{"formula": "β-silicon nitride", "case": "Re-on-Si substitution", "xc": "DD-RSH-CAM", "emission width at 300 K (hole capture at charge -1) [eV]": 0.62}